DFT results

ZnIn2SnP4 (I-42m); Boltzmann equation in r2SCAN+rVV10; off-diagonal fraction κ_OD/κ_L at 300 K (BTE, r2SCAN) 0.18 %; κ_L,max/κ_L,min at 300 K (r2SCAN, BTE) 1.00; smallest eigenvalue of the κ_L tensor at 300 K (r2SCAN-BTE) 39.70 W/mK; mean phonon Γ/ω at 300 K (r2SCAN BTE) 0.33 %; directionally averaged lattice thermal conductivity κ_L at 300 K from the r2SCAN phonon BTE 39.73 W/mK
Li₄MnSn₂Se₇ (Cc, No. 9); r2SCAN; maximum local magnetic moment 4.31 μB; magnetisation μ_0M 0.00 T; min(E_non-FM) − E_FM -2 meV per magnetic atom